Q: What does SG4 give for a Cd atom occupying a Ni lattice site (4-fold site) in rhombohedral CuCo₃Ni₂S₈ in R3m (1 in 4)?
A: The DOS within ~0.4 eV of EF is 0.422 states/eV per atom.

Task: estimate the PET-OMat-S (machine-learned potential) result for monoclinic AuCu₅AgIn₂ in Cm.
Answer: mean atomic volume 15.4 Å³/atom

Task: estimate the HSE06 result for a (101)-oriented tetragonal Lu₂Au₂Sn surface in P4₂/mnm (10.5 Å film).
Answer: calculated band gap 0.00 eV

Q: What does HSE06 give for a Sn atom occupying a Bi lattice site in tetragonal Ba₂Bi in I4/mmm (1 in 10) (remark: doubtful: the average over energy may be far from the value at the Fermi level itself, and can even change the other way)?
A: The DOS within ~0.4 eV of EF is 0.374 states/eV per atom.

Q: What does HSE06 give for a (100)-oriented tetragonal SrCo₂GeP surface in I4mm (7.5 Å film)?
A: The DOS within ~0.2 eV of EF is 0.357 states/eV per atom.

Q: What does EV93 give for a (112̄0)-oriented hafnium lead carbide MAX phase surface (6.7 Å film)?
A: The DOS within ~0.2 eV of EF is 0.576 states/eV per atom.

Task: estimate the MACE-MPA-0 (machine-learned potential) result for a (112̄0)-oriented hexagonal La₂AgSi₃ surface in P6̄m2 (6.3 Å film).
Answer: specific surface energy 0.98 J/m²

Q: What does r2SCAN give for a (101)-oriented tetragonal Nb₄GaGe surface in P4/mcc (10.0 Å film)?
A: The DOS within ~0.2 eV of EF is 0.733 states/eV per atom.

Task: estimate the EV93 result for rhombohedral holmium oxyfluoride (HoOF) in R3̄m.
Answer: largest on-site spin moment 3.852 Bohr magnetons

Q: What does PBEsol give for Hf substituting for Ti in TiMnCu4In2 in P4/mmm (1 in 4)?
A: The DOS within ~0.4 eV of EF is 0.404 states/eV per atom, the electron spin polarization in an energy window around EF is 4.15 %, the total magnetization of the cell is 15.6 Bohr magnetons and the largest on-site spin moment is 3.690 Bohr magnetons.

Q: What does PBEsol+DMFT give for a 2D sheet of trigonal nickel selenide (NiSe) in P3̄m1 (1 layer)?
A: The max. long-lived d moment (PM state) is 0.112 Bohr magnetons, the largest instantaneous d-shell moment m_inst is 1.076 Bohr magnetons and the quasiparticle mass renormalisation is 1.338.

Task: estimate the HSE06 result for the (10-10) surface of Cs2SnCl6 in P-3m1 (18.7 Å film).
Answer: ionization potential 7.24 eV

Q: What does r2SCAN give for a (001)-oriented orthorhombic YZn₃ surface in Pnma (9.9 Å film)?
A: The specific surface energy is 1.26 J/m².

Q: What does HSEsol give for the (11-20) surface of Cd3Zn2S2Se3 in R3m (4.1 Å film)?
A: The calculated band gap is 3.08 eV.

Task: estimate the HSE06 result for a Sr atom occupying a Ba lattice site (site 3 of 3) in hexagonal Ba₄Nb₂O₉ in P6₃/m (1 in 8).
Answer: calculated maximum gap around the Fermi energy 5.238 eV and calculated electronic gap between occupied and empty levels 5.238 eV

Task: estimate the B1WC result for tetragonal K₃H₂F in I4/mmm.
Answer: calculated maximum gap around the Fermi energy 5.070 eV and calculated electronic gap between occupied and empty levels 5.070 eV

Task: estimate the LDA result for a neutral As vacancy defect in orthorhombic ordered AlP₀.₇₅As₀.₂₅ in Amm2 (32-atom cell) (remark: doubtful).
Answer: calculated electronic gap between occupied and empty levels 0.000 eV

Q: What does r2SCAN+rVV10 give for a (110)-oriented tetragonal Cr₃Ru surface in P4/mmm (4.0 Å film) (remark: doubtful: the run may have ended in a false, metastable or unconverged electronic or spin state)?
A: The work function Φ is 4.54 eV.

Q: What does r2SCAN give for orthorhombic BaScAuS₃ in Cmcm?
A: The effective mass of electrons is 1.05 m₀.

Q: What does r2SCAN+D3(BJ) give for an Al atom occupying a vanadium lattice site in 1T-vanadium disulfide in P3̄m1 (11.1% Al)?
A: The DOS within ~0.4 eV of EF is 0.444 states/eV per atom, the electron spin polarization in an energy window around EF is 68.35 %, the total magnetization of the cell is 7.154 Bohr magnetons and the largest on-site spin moment is 1.181 Bohr magnetons.

Task: estimate the HSE06+D3 result for a 2D sheet of monoclinic CuTeSeCl in P2₁/c (3 layers).
Answer: ionization potential 6.06 eV

Task: estimate the PET-OMat-S (machine-learned potential) result for Cu substituting for Hg in CsLiHgSe2 in Cmme (1 in 6).
Answer: energy of substitution 0.61 eV

Q: What does r2SCAN give for a B atom occupying a C lattice site (site 2 of 8) in rhombohedral Nb₃Ti₅C₈ in R3m (4.17% B)?
A: The DOS within ~0.4 eV of EF is 0.249 states/eV per atom.

Q: What does HSE06 give for a (010) film of Fe2C (about 10 Å thick)?
A: The DOS within ~0.2 eV of EF is 0.201 states/eV per atom, the electron spin polarization in an energy window around EF is -22.17 % and the largest on-site spin moment is 3.126 Bohr magnetons.